| crystal | symmetry | case | method | result |
|---|---|---|---|---|
| Sr<sub>2</sub>ZrSnO<sub>6</sub> | C2/m | +1.5% (001) biaxial strain | DFT-PBE | CBM effective mass 0.48 m0 |
| HfZrTi<sub>2</sub>O<sub>8</sub> | C222 | -0.75% (001) biaxial strain | B3LYP | calculated smallest direct gap 4.017 eV |
| VRu<sub>2</sub>IrO<sub>8</sub> | Cmm2 | - | PET-OMat-S (machine-learned potential) | min. optical phonon freq. at Γ (imag. as negative) 180.5 cm-1 |
| HfO2 | P42/nmc | -1.2% biaxial strain in the (100) plane | GLLB-SC | CBM effective mass 0.95 m0 |